DFT results

Within HISS, a (111) film of WMo (about 7 Å thick, with Ru for the outermost W) is found to have an electronic DOS in a window of about ±0.2 eV centered on the Fermi energy of 0.630 states/eV per atom. A freestanding sheet of Ca3Cu2O4Br2 in I4/mmm (2 layers thick) was studied in MGGAC, where its electronic DOS in a window of about ±0.2 eV centered on the Fermi energy equals 0.142 states/eV per atom. Within DFT (LDA), a slab cut parallel to the (110) plane of YScAuAg (approximately 10 Å thick, with Mg on the outermost Ag sites) is found to have an electronic DOS in a window of about ±0.2 eV centered on the Fermi energy of 0.991 states/eV per atom. Within r2SCAN+rVV10, the (110) facet of RuRh2NiAl4 in P4mm (8.4 Å thick) is found to have an electronic DOS in a window of about ±0.2 eV centered on the Fermi energy of 0.403 states/eV per atom. Within WC, the (001) facet of MoNi2 in Cmcm (10.4 Å thick) is found to have an electronic DOS in a window of about ±0.2 eV centered on the Fermi energy of 0.795 states/eV per atom. Within HISS, the (100) facet of CoPdNi in C2/m (15.9 Å thick) is found to have an electronic DOS in a window of about ±0.2 eV centered on the Fermi energy of 0.258 states/eV per atom, a spin polarization P close to the Fermi level of -18.01 % and a largest atomic spin magnetic moment of 2.342 Bohr magnetons. YCu4Zn2 in I4/mmm was studied in vdW-DF-cx, where its electronic DOS in a window of about ±0.2 eV centered on the Fermi energy equals 0.470 states/eV per atom. A slab cut parallel to the (0001) plane of Ta2WCo9 (around 12 Å thick, {111} surface in the parent cubic setting, substitutional Ru on the outermost Co sites) was studied in DFT (r2SCAN), where its electronic DOS in a window of about ±0.2 eV centered on the Fermi energy equals 1.092 states/eV per atom. The (100) surface of TaFe2Pt in I-4m2 (7.4 Å film) was studied in optB88-vdW, where its electronic DOS in a window of about ±0.2 eV centered on the Fermi energy equals 1.172 states/eV per atom, its spin polarization P close to the Fermi level equals -41.06 % and its largest atomic spin magnetic moment equals 2.760 Bohr magnetons. The (100) facet of LaZr2Ir2 in I4/mmm (4.5 Å thick) was studied in optB88-vdW, where its electronic DOS in a window of about ±0.2 eV centered on the Fermi energy equals 1.013 states/eV per atom. Within DFT (r2SCAN), the (010) facet of CaNiAl in Pbcm (11.2 Å thick) is found to have an electronic DOS in a window of about ±0.2 eV centered on the Fermi energy of 0.526 states/eV per atom. Within DFT (PBEsol), CaAu2AgAl2 in P-3m1 is found to have an electronic DOS in a window of about ±0.2 eV centered on the Fermi energy of 0.332 states/eV per atom. Within HSE12s, the (010) facet of Zr2Ru3PdSi3 in Amm2 (10.9 Å thick) is found to have an electronic DOS in a window of about ±0.2 eV centered on the Fermi energy of 0.472 states/eV per atom. The (100) surface of Y5Bi4Se in I4/m (9.7 Å film) was studied in r2SCAN+D3(BJ)-ATM+SOC (remark: doubtful), where its electronic DOS in a window of about ±0.2 eV centered on the Fermi energy equals 0.410 states/eV per atom. Within DFT (r2SCAN), the (001) surface of HfFeGe in P4/nmm (18.7 Å film) is found to have an electronic DOS in a window of about ±0.2 eV centered on the Fermi energy of 0.417 states/eV per atom. The (100) facet of SrPdNiGa5 in Imm2 (10.0 Å thick) was studied in BEEF-vdW, where its electronic DOS in a window of about ±0.2 eV centered on the Fermi energy equals 0.479 states/eV per atom.